Simulation summary

Calculations on the (100) facet of AlInMg (space group P4/nmm) (10.8 Å thick layer) with LDA (remark: doubtful: it includes the strain energy of another functional's geometry) yield an E$_{surf}$ of 0.71 J/m2.

With HISS, we obtain for the (110) facet of GaSc$_3$O (space group Cmcm) (9.5 Å thick layer) (remark: doubtful: it includes the strain energy of another functional's geometry) an E$_{surf}$ of 1.39 J/m2.

Calculations on the (001) surface of YTiF6 (space group Fm-3m) (12.4 Å film) with PBEsol yield an E$_{surf}$ of 0.50 J/m2.

With LDA, we obtain for the (001) facet of Bi$_2$GaIn$_6$ (space group C2/m) (7.9 Å thick layer) (remark: doubtful: it includes the strain energy of another functional's geometry) an E$_{surf}$ of 0.44 J/m2.

Calculations on the (100) facet of RuLa$_2$Ca (space group C2/m) (12.6 Å thick layer) with PET-MAD-S 1.6 (machine-learned potential) yield an E$_{surf}$ of 0.44 J/m2.

Calculations on the (001) facet of Au$_4$Y (space group C2/m) (9.4 Å thick layer) with r2SCAN yield an E$_{surf}$ of 1.10 J/m2.

Calculations on the (100) facet of Sn$_2$Mg$_2$Sr (space group P4/nmm) (9.5 Å thick layer) with r2SCAN yield an E$_{surf}$ of 0.63 J/m2.

With PET-OMAD-S (machine-learned potential), we obtain for the (11$\bar{2}$0) facet of Mo$_2$TiSiC$_4$ (space group P3m1) (8.3 Å thick layer) an E$_{surf}$ of 1.95 J/m2.

Calculations on the (001) surface of YHfSb (space group P4/nmm) (8.1 Å film) with LDA yield an E$_{surf}$ of 1.13 J/m2.

Calculations on the (100) facet of Ga$_2$Ti$_2$Hf (space group P4/mbm) (7.2 Å thick layer) with r2SCAN+SOC yield an E$_{surf}$ of 2.20 J/m2.

Calculations on the (100) facet of Zn$_7$Ag$_5$La (space group C2) (9.1 Å thick layer) with LDA (remark: doubtful: it includes the strain energy of another functional's geometry) yield an E$_{surf}$ of 1.26 J/m2.

Calculations on the (11$\bar{2}$0) facet of KFrCl$_2$ (space group R$\bar{3}$m) (11.7 Å thick layer) with PET-MAD-S 1.6+D3(BJ) (machine-learned potential) yield an E$_{surf}$ of 0.27 J/m2.